Compound & Space group & System & Theory & ΔE_ads(NH3) at the HSE06 level [eV] \\
\hline
beta-Ga2O3 & C2/m & (100) surface, slab: large & the study of adsorption in HSE06 (starting from r2SCAN's structures) & -0.67 \\